## CdTe, vanadium substituting for cadmium, with the pure elements as reservoirs
rev-vdW-DF2 with HSE06 band edges results
remark: not checked against measurements
formation energy with Fermi level in mid gap: 1.18 eV
most stable charge with Fermi level in mid gap: 1 e

## dissociation of SnF2Br2 into SnF2Br and Br in the gas phase
r2SCAN-D4//ωB97X-D3(BJ) results
remark: not checked against measurements
bond dissociation energy at 0 K: 2.98 eV

## substitutional Ru on the Ta site in amorphous Ta50C25N25, mean over sites
RPBE on r2SCAN geometries results
remark: not checked against measurements; a learned potential made the glass; sites were chosen for an easy hop of the host's atom
binding energy to a neighbouring Ta vacancy (positive if they attract): -0.58 eV

## clean ruthenium (0001) surface, reaction [C2H5S]* + HfCl4 → Cl* + [C2H5S]HfCl3 at a full inhibitor layer of diethyl sulfide (bound by Et2S → C2H5S* + C2H5*; 2.5 per nm²), 1.57 nm² cell
rev-vdW-DF2//r2SCAN+rVV10 results
remark: not checked against measurements; from a constrained structure, not a true saddle; the products lie above the transition state
transition-state energy (relative to the separated reactants): 0.54 eV

## β-Si3N4(0001) with surface group densities of 6.0 nm⁻² (OH) and 6.0 nm⁻² (NH), reaction Ru(tmm)(CO)3 → Ru(tmm)(CO)2* + CO (Ru(tmm)(CO)3 = tricarbonyl(trimethylenemethane)ruthenium) at a full inhibitor layer of (dimethylamino)trimethylsilane (bound by SiMe3(NMe2) + H* → SiC3H9* + C2H7N; 2.0 per nm²), less one molecule per cell,, 1.50 nm² cell
ωB97M-V//r2SCAN+rVV10 results
remark: not checked against measurements; an unconfirmed saddle; the slab has a lower form
transition-state energy (relative to the separated reactants): 0.86 eV
activation barrier (from the adsorbed state): 1.62 eV
shift of the transition-state energy by the inhibitor (inhibited less uninhibited surface, each at its best site): -0.18 eV

## [Pd(C2O4)(H2O)2] dissolved in water, square planar, singlet, ligand bound by 2 carboxyl O; ligand, in any protonation state: oxalate
B3LYP-D4/C-PCM with no outer waters results
bond length from Pd to the ligand's carboxyl O: 1.991 Å
bond length from Pd to water: 2.082 Å

## the reactant complex of the gas-phase protolysis MoO2Cl2 + (CH3)2NNH2 → MoO2(CH3N(CH3)NH)Cl + HCl, singlet
PW6B95-D3(BJ)//ωB97X-D3(BJ) results
remark: not checked against measurements
enthalpy at 298 K relative to the separated reactants: -84.1 kJ/mol

## a-In–Ga–Zn–O with cation ratio In:Ga:Zn = 3:2:1, In atom (bonded to 6 O; 3.80 Å from the defect) at interstitial H (charge +1; as a hydroxyl; nearest metals Ga at 2.4 Å, In at 2.6 Å, Zn at 2.6 Å, Ga at 2.8 Å and In at 3.1 Å)
r²SCAN results
remark: such values missed their lab check, which had only other elements; a learned potential made the glass
quadrupole coupling C_Q of ¹¹⁵In: -257 MHz
field-gradient asymmetry η: 0.85

## alpha-quartz SiO2 [P3221, trigonal], arsenic–phosphorus complex (As_{Si}–P_{Si}), charge -1, spin 1/2, about C1 symmetry, nucleus: O with 1 Si at 1.58 Å and 1 As at 2.07 Å, 2.07 Å from the atom with the most spin
DD-PBE0 on HSE06 geometries results
remark: this charge is never the stable one; the sign means little, as η is near 1
quadrupole coupling eQVzz/h of ¹⁷O: 2.65 MHz

## bare Ir(111), surface Ir atom (bonded to 9 Ir, and to C of the adsorbate; 0.1 Å above the adsorbate-free surface's top heavy atom) beside the adsorbed product of the step SiMe3* → SiMe2* + Me* (earlier: SiMe3(NMe2) dissociates at its bond to NMe2), coverage 0.98 per nm²
r2SCAN ΔSCF on r2SCAN+rVV10 geometries results
remark: its lab check passed, but had no case like this; the product may have lower forms
core-level Ir 4f7/2 binding energy (from the Fermi level, calibrated to one measured line): 60.51 eV
core-level Ir 4f7/2 binding-energy shift (relative to the substrate's own line): -0.30 eV
initial-state part of the Ir 4f7/2 shift (relative to the substrate's own line): -0.41 eV
final-state (screening) part of the Ir 4f7/2 shift (relative to the substrate's own line): 0.11 eV

## amorphous Si4O5N2, one NH3 molecule, at one cell's bottleneck, in a ring of 6 Si, 1 N and 5 O atoms, centred 1.67 Å from the nearest atom of the undisturbed glass, closest contact H to O 1.78 Å
r2SCAN+rVV10 results
remark: a learned potential made the glass
length of the hop over the barrier: 7.4 Å
largest net move of an atom of the glass in the hop over the barrier: 0.3 Å
barrier of that single hop from its shallower side (at coarser settings): 1.29 eV
barrier of that single hop from its deeper side (at coarser settings): 1.66 eV

## oxygen vacancy near the a-SiO2/a-InGaZnO4 interface (model 2), 0.5 Å into the amorphous SiO2 from interface 2, at a site bonded to 1 Si + 2 Zn
HSE06 results
remark: one site in one model; includes a wider rearrangement of the stack; not converged with the cell's size; this method missed its lab check; includes rebonding
mass-weighted displacement ΔQ between the charge states (+2/0): 25.6 amu^½ Å